Task: estimate the r2SCAN meta-GGA result for a (101)-oriented surface of pentaniobium trisilicide (I4/mcm) (top layer Si, then Nb).
Answer: electron work function 4.3 eV

Q: What does r2SCAN meta-GGA give for a (10-11)-oriented surface of Mg$_{23}$Al$_{30}$ (R-3) (top layer Al, then Mg)?
A: The electron work function is 3.8 eV.

Q: What does r2SCAN meta-GGA give for a (110)-oriented surface of L21 Fe$_{2}$CrSi (top layer Fe$_{2}$CrSi, then Fe$_{2}$CrSi)?
A: The electron work function is 4.9 eV.

Task: estimate the r2SCAN meta-GGA result for a (100)-oriented surface of antiperovskite Fe$_{3}$RhN (top layer FeRh, then Fe$_{2}$N).
Answer: electron work function 4.5 eV

Task: estimate the r2SCAN meta-GGA result for the (001) surface of ScGe (Cmcm) (ending in ScGe over ScGe).
Answer: electron work function 3.7 eV

Task: estimate the r2SCAN meta-GGA result for the (101) surface of MnPd4 (I4/m) (ending in Mn over Pd).
Answer: electron work function 4.1 eV

Q: What does r2SCAN meta-GGA give for a (111)-oriented surface of YCu$_{3}$O$_{4}$ (Pm-3n) (top layer Y, then Cu$_{3}$O$_{4}$)?
A: The electron work function is 3.3 eV.

Q: What does r2SCAN meta-GGA give for a (001)-oriented surface of NdPt (Pnma) (top layer NdPt, then NdPt)?
A: The electron work function is 2.9 eV.

Q: What does r2SCAN meta-GGA give for a (110)-oriented surface of HfTiN (Cmmm) (top layer Ti, then N)?
A: The electron work function is 3.2 eV.

Q: What does r2SCAN meta-GGA give for a (001)-oriented surface of Sr$_{2}$YRh$_{4}$Sn$_{3}$ (P-4m2) (top layer Rh, then YSn)?
A: The electron work function is 3.8 eV.

Q: What does r2SCAN meta-GGA give for a (001)-oriented surface of Mn$_{3}$Pt (I4/mmm) (top layer 2 Mn, then MnPt)?
A: The electron work function is 4.0 eV.

Q: What does r2SCAN meta-GGA give for the CuMg7O8 (101) surface (P4/mmm) (terminated by Mg2O2 over CuMgO2)?
A: The electron work function is 3.6 eV.

Q: What does r2SCAN meta-GGA give for a (110)-oriented surface of YZn$_{12}$ (I4/mmm) (top layer half a plane of Zn, then 2 Zn and 2 Zn)?
A: The electron work function is 4.4 eV.

Task: estimate the r2SCAN meta-GGA result for a (0001)-oriented surface of Zr$_{5}$CuSn$_{3}$ (P6$_{3}$/mcm) (top layer Zr$_{2}$Cu, then Zr$_{3}$Sn$_{3}$).
Answer: electron work function 3.1 eV

Q: What does r2SCAN+rVV10 give for a (201)-oriented surface of Sn$_{3}$BiAs$_{4}$ (Cmmm) (top layer Sn$_{3}$BiAs$_{4}$, then Sn$_{3}$BiAs$_{4}$)?
A: The electron work function is 4.5 eV.

Q: What does r2SCAN meta-GGA give for a (102)-oriented surface of Sc$_{2}$PtCuGa$_{4}$ (Amm2) (top layer half a plane of Sc, then Sc and Ga)?
A: The electron work function is 3.1 eV.

Task: estimate the r2SCAN+rVV10 result for a (0001)-oriented surface of CdI2-type palladium ditelluride (top layer Te, then Pd).
Answer: electron work function 4.9 eV

Task: estimate the r2SCAN+rVV10 result for a (10-11)-oriented surface of Pd$_{2}$Te$_{3}$ (P-3m1) (top layer Te, then Pd and Te).
Answer: electron work function 5.0 eV

Q: What does r2SCAN meta-GGA give for the (0001) surface of PtCuSn2 (P-3m1) (ending in half a plane of Cu over Sn)?
A: The electron work function is 4.4 eV.

Q: What does r2SCAN meta-GGA give for a (001)-oriented surface of Y-123 (yttrium barium copper oxide) (top layer Cu, then 2 O)?
A: The electron work function is 5.7 eV.
Experiment gives Ba2YCu3O7 (Pmmm) a work function of 6.1 eV (approximate).

Task: estimate the r2SCAN meta-GGA result for a (101)-oriented surface of Zr$_{9}$Pt$_{11}$ (I4/m) (top layer Pt, then Zr and Pt).
Answer: electron work function 3.7 eV

Q: What does r2SCAN meta-GGA give for a (100)-oriented surface of inverse Heusler Fe$_{2}$CoGe (top layer half a plane of FeGe, then FeCo)?
A: The electron work function is 4.3 eV.

Task: estimate the r2SCAN meta-GGA result for a (11-21)-oriented surface of La$_{3}$Ga$_{5}$TaO$_{14}$ (P321) (top layer 2 O, then O).
Answer: electron work function 2.9 eV

Q: What does r2SCAN meta-GGA give for a (111)-oriented surface of CaRu$_{2}$Al$_{10}$ (Cmcm) (top layer 2 Al, then Al)?
A: The electron work function is 4.2 eV.